We ran DFT (PBE) on a neutral F interstitial defect in tetragonal Ge₂PbSi (space group P-4m2) (32-atom supercell, elemental reference states) (remark: doubtful: it includes the strain energy of another functional's geometry) and found that its E_f is -1.9 eV. When a neutral Zr-on-Ti antisite in ZrTiN2 (space group R-3m) (28-atom cell, from the pure elements) is calculated with DFT (PBEsol), the E_f is 0.1 eV.